DFT results

reaction Pt(acac)2(g) + 6 HCOOH(g) → Pt(s) + 16 CO(g) + 13 H2(g), acac: acetylacetonate | RPBE//rev-vdW-DF2 (remark: this method missed its lab check, putting depositions too far uphill) | ΔE<sub>el</sub> for the reaction 16.92 eV | reaction free energy at 200 °C with each gas at 1 bar -1.29 eV | reaction free energy at 300 °C with each gas at 1 bar -4.35 eV | reaction free energy at 400 °C with each gas at 1 bar -7.43 eV
the reaction WO2Cl2(g) + 3 HCOOH(g) → W(s) + 3 CO2(g) + 2 HCl(g) + 2 H2O(g) | rev-vdW-DF2 (remark: this method missed its lab check, putting depositions too far uphill) | ΔE<sub>el</sub> for the reaction 0.83 eV | reaction free energy at 200 °C with each gas at 1 bar -1.09 eV | reaction free energy at 300 °C with each gas at 1 bar -1.45 eV | reaction free energy at 400 °C with each gas at 1 bar -1.81 eV
reaction Co(iPr-amd)2(g) + Si2H6(g) → CoSi2(s) + 2 HiPr-amd(g) + 2 H2(g), HiPr-amd: N,N'-diisopropylacetamidine, iPr-amd: N,N'-diisopropylacetamidinate | rev-vdW-DF2 (remark: this method missed its lab check, putting depositions too far uphill) | ΔE<sub>el</sub> for the reaction -3.78 eV | reaction free energy at 200 °C with each gas at 1 bar -4.89 eV | reaction free energy at 300 °C with each gas at 1 bar -5.14 eV | reaction free energy at 400 °C with each gas at 1 bar -5.39 eV
the reaction 4 Ti(CH3)Cl3(g) + Al(CH3)3(g) → TiAl(s) + 3 TiCl4(g) + 7 CH3(g) | r²SCAN+rVV10//rev-vdW-DF2 (remark: this method missed its lab check, putting depositions too far uphill) | ΔE<sub>el</sub> for the reaction 10.81 eV | reaction free energy at 200 °C with each gas at 1 bar 7.30 eV | reaction free energy at 300 °C with each gas at 1 bar 6.68 eV | reaction free energy at 400 °C with each gas at 1 bar 6.07 eV